SnCdPbS3 (P3m1, no. 156), (0001) in-plane biaxial strain of +0.75% by HISS -> computed smallest direct gap 1.106 eV, ΔE vs. the undeformed cell 0.850 meV atom⁻¹, average in-plane stress (tensile positive) 0.765 GPa
Al3In3P2Sb4 (P3m1, no. 156), P = 3 GPa by HSE06 -> computed smallest direct gap 0.291 eV
AlSiP (P3m1, no. 156), -4.5% axial strain along [0001] at fixed cross-section by PBEsol -> computed smallest direct gap 1.409 eV
SnMgPbS3 (P3m1, no. 156), using the PbCdSnS3 cell parameters by vdW-DF2 -> computed smallest direct gap 0.801 eV
Al2InP2Sb (Cm, no. 8), ε_[100] = +2.4%, uniaxial by LAK -> computed smallest direct gap 1.577 eV
Zn2Ca2SeTe3 (Cm, no. 8) by PBEsol -> computed smallest direct gap 1.065 eV
KLi2Sb (Amm2) by HSE06 -> computed smallest direct gap 1.200 eV
HfO2 (Pmn21, no. 31), shear strain of +1.12% between the [100] and [010] directions by HISS+SOC -> computed smallest direct gap 6.523 eV; vs measured: unstrained HfO2 (phase not stated): smallest direct gap 5.9 eV
AuSr2As (Fm-3m, no. 225) by SOGGA -> computed smallest direct gap 0.719 eV
SrHfN2 (P4/nmm) by mBJ -> computed smallest direct gap 2.477 eV
TiCdLiNaO4 (I-4, no. 82), (001) in-plane biaxial strain of +3% by HSE06 -> computed smallest direct gap 5.321 eV
GaIn3P3As (Cm, no. 8), (001) in-plane biaxial strain of +1.2% by HSE06 -> computed smallest direct gap 1.022 eV, ΔE vs. the undeformed cell 2.682 meV atom⁻¹, average in-plane stress (tensile positive) 1.421 GPa